Computed values

## hexagonal MgRh5 [P-62m], under biaxial strain of +1% in the (0001) plane
DFT (PBEsol) results
cell volume per atom: 14 Å³/atom

## NiAs-type niobium monosulfide
PBEsol+DMFT results
max. long-lived d moment (PM state): 0.123 μ_B
instantaneous d-shell moment (maximum over sites): 1.693 μ_B
quasiparticle mass enhancement factor m*/m_b: 1.124

## hexagonal NbNi2 [P6/mmm], at 12 GPa
r2SCAN meta-GGA results
lattice parameter along the a axis: 4.072 angstrom
c-axis length: 2.553 angstrom
density: 9.527 g cm⁻³
mean distance to the closest neighbouring atom: 2.418 angstrom
average nearest-neighbor distance at the 11-coordinate Ni site: 2.564 angstrom

## cubic ScAuPtZn [F-43m]
DFT (PBEsol) results
B_0: 146 GPa